compound; system; method; largest C-Ir-H angle [degrees]
gaseous IrH(CO)3⁻; doublet, anion of: tricarbonylhydridoiridium; ωB97X-D3(BJ); 180
gaseous IrH(CO)3⁺; doublet, cation of: tricarbonylhydridoiridium; ωB97X-D3(BJ); 180